## InGaZnO4 in a low-density amorphous state at 4.75 g/cm³, Ga atom (bonded to 4 O at 1.77 to 2.00 Å), pristine structure from quench run 3
LAK on r2SCAN geometries results
remark: such values missed their lab check; a learned potential made the glass
quadrupole coupling C_Q of ⁷¹Ga: 28.3 MHz